DFT results

| Formula | Space group | Case | expt. | Theory | Remark | Magnetization M [μB per atom] |
|---|---|---|---|---|---|---|
| silver nickelate | Cmcm | - | - | r²SCAN | - | 0.00 |
| VFe₂Co | P4/mmm | ε_[100] = +0.75%, uniaxial | - | rev-vdW-DF2 | doubtful | 1.06 |
| Mn₂AuZn | P4/mmm | - | - | GGA-PBE | not the ground state | 1.89 |
| bcc iron | Im3̄m | - | saturation moment per atom 2.22 μB (bulk) | GGA-PBE | - | 2.15 |
| Sr₂HfRuO₆ | C2/m | - | - | HSEsol | - | 0.20 |
| Ca₂FeNbO₆ | P4/mmm | - | - | GGA-PBE | - | 0.31 |
| Mg₄VN₄ | P4̄3m | ε_biax = +2.4% in the (001) plane, all other strains zero | - | GGA-PBEsol | - | 0.11 |
| titanium aluminide | P6̄m2 | - | - | SCAN | doubtful | 0.29 |
| Mn₅FeGe₂ | Amm2 | - | - | r²SCAN | - | 2.55 |
| zinc-blende iron(II) oxide | - | - | - | LDA | not the ground state | 2.00 |
| Fe₄CoPt₃ | I4/mmm | biaxially strained by +2.4% in the (001) plane | - | GGA-PBE | - | 1.79 |
| CoPtAl₂ | Fm3̄m | - | - | GGA-PBEsol | - | 0.25 |